Computed values

Within PBEsol+DMFT, TiAu5 (P-62m) is found to have a calculated band gap of 0.00 eV.

AlZn3 (Pm-3m) (in the AlPd3 lattice) was studied in r2SCAN, where its density of states within about 0.2 eV of the Fermi level equals 0.280 states/eV per atom and its mean Fermi velocity equals 13.92 10⁵ m/s.